First-principles data

Q: What does r²SCAN+rVV10 give for the reaction O-H* + AlMe3 → O-AlMe2* + CH4 (first ligand exchange) on α-cristobalite SiO₂(101) with 2.4 OSiMe3 and 2.4 OH per nm² (A_cell = 1.63 nm²)?
A: The length of the new Al-O bond in the product is 1.71 Å.

Task: estimate the r²SCAN+rVV10 result for the reaction O-AlH2(NMe3)* + H2O → O-AlH(OH)(NMe3)* + H2 (co-reactant's ligand exchange; following O-H* + AlH3(NMe3) → O-AlH2(NMe3)* + H2; the grafted Al is bonded to one O and one OH of the surface) on hydroxylated α-phase Al₂O₃(0001) at 15.3 bridging OH per nm² (A_cell = 1.37 nm²).
Answer: length of the new Al-O bond in the product 1.85 Å

Task: estimate the r²SCAN+rVV10 result for the reaction O-H* + AlMe2Cl → O-AlMeCl* + CH4 (first ligand exchange) on a-HfO₂ at a surface coverage of 6.7 OH/nm² (A_cell = 1.19 nm²) (remark: one patch of a glass that a learned potential made; other bonds change too).
Answer: length of the new Al-O bond in the product 1.82 Å